crystal & system & functional & remark & log10 of the net rate per site in s⁻¹, ignoring competing reactions (250 °C) & log10 of the net rate per site in s⁻¹, ignoring competing reactions (400 °C) & log10 of the net rate per site in s⁻¹, ignoring competing reactions (550 °C) \\
\hline
amorphous SiO$_{2}$ surface bearing 4.1 OH groups per nm² & reaction O-[C5H13O2Si]* + MoO2Cl2 → O-MoOCl2(O[C5H13O2Si])* at a full inhibitor layer of trimethoxy(propyl)silane (bound by Si(nPr)(OMe)3 + H* → SiC5H13O2* + CH4O; 2.8 per nm²), 1.45 nm² cell, gas at 10 Pa & transition-state theory on rev-vdW-DF2//r2SCAN+rVV10 & not checked against measurements; one patch of a glass that a learned potential made; the product can fall back, so it assumes a further step that takes 1 s; the slab has a lower form; with estimated vibrations & -13.1 & -13.4 & -13.6 \\